Simulation summary

Formula, Symmetry, System, Theory, E_surf [J m-2]
Nd7S6Cl9, P2/c, "(311) surface, ending in Cl over Cl, Cl and S2Cl2", r²SCAN+rVV10, 0.55
Al2Ga3Ca3 (1 0 0), #63, "top layer Al2Ga3Ca3, then Al2Ga3Ca3", r²SCAN, 1.00
ordered Cs0.4Li0.6I (3 1 -1), #12, "top layer Li, then Cs", r²SCAN+rVV10, 0.17
Si2BAs (1 0 1), #122, "top layer a half-occupied layer of Si, then As", r²SCAN, 1.54
ordered Zr0.5Ti0.5N (0001), #166, "top layer a half-occupied layer of Ti, then N", r²SCAN, 3.00
NiV2O6·4H2O (1 0 0), #15, "top layer O, then VH", r²SCAN+U, 0.24
BiAg2BaP (1 0 0), #129, "top layer BiAg2BaP, then BiAg2BaP", r²SCAN+rVV10, 0.72
orthorhombic perovskite CuSeO3 (1 1 0), -, "top layer O, then Se, O, O and 2 Cu", r²SCAN, 0.52
CuEuOSe (0 0 1), #129, "top layer a half-occupied layer of Cu, then Se", r²SCAN, 0.80
SnBaGeO5 (1 1 0), #15, "top layer O, then Ba", r²SCAN, 0.93
GaMnRh2 (1 1 0), #225, "top layer GaMnRh2, then GaMnRh2", r²SCAN, 1.92
PbNi6Y12 (2 1 1), #204, "top layer Y, then a half-occupied layer of Y and Ni", r²SCAN, 1.16
Ni7Ge4 (1 0 0), #44, "top layer Ni7Ge4, then Ni7Ge4", r²SCAN, 1.46
RhTa2S6 (2 0 -1), #12, "top layer S, then 2 S", r²SCAN+rVV10, 0.20
Mn2CoAl3, P4/mmm, "(100) surface, ending in half a plane of Al over Mn2Co", r²SCAN, 2.19
RuNb2B2 (0 0 1), #128, "top layer a half-occupied layer of Nb, then Ru", r²SCAN, 3.68